amorphous InGaZnO4 of low density (5.24 g/cm³), O atom (bonded to 1 In, 1 Ga and 1 Zn; 2.79 Å from the defect) at interstitial H (charge -1; as H on metal; nearest metals In at 1.8 Å, In at 2.9 Å, Zn at 3.3 Å, In at 3.4 Å and Zn at 3.5 Å) by HSE06 on r2SCAN geometries (remark: such values missed their lab check; a learned potential made the glass; usually not the lowest form at this charge) → quadrupole coupling C_Q of ¹⁷O 6.34 MHz